Computed values

DFT (r2SCAN) gives TiFeGa in Pnma, orthorhombic a highest magnetic moment on any atom of 2.49 Bohr magnetons, a saturation magnetic polarisation Js of 0.47 T, an absolute spin polarisation at the Fermi level of 3 % and a ferromagnetic stabilization energy relative to the lowest competing magnetic order of 21.4 meV per magnetic atom. DFT (r2SCAN) gives the (100) facet of AlBO3 in C2/c, monoclinic an E_surf of 1.07 J/m2. DFT (r2SCAN) gives MgTiO2 in R-3m a bulk modulus B0 of 177 GPa. DFT (r2SCAN) predicts that Li5NbO4 in P2_1/m, monoclinic has a mass per unit volume of 3.60 g/cm^3, an energy relative to competing phases of 54 meV/atom and a cohesive energy of 4.75 eV per atom. DFT (r2SCAN) gives Ti5MoAl2 in Amm2, orthorhombic a shear modulus μ of 56.7 GPa and an E of 148 GPa. evGW0 from r2SCAN gives ScIn(BO3)2 in R-3, rhombohedral an Eg^dir (evGW₀) of 7.43 eV. r2SCAN+rVV10 predicts that Ni3Te5 in P63/mmc has a mean atomic volume of 21.6 Å³ per atom. r2SCAN+U+rVV10 predicts that Ni4O3(OH)2 in P-3m1, trigonal has a shear modulus μ of 72 GPa and an E of 182 GPa.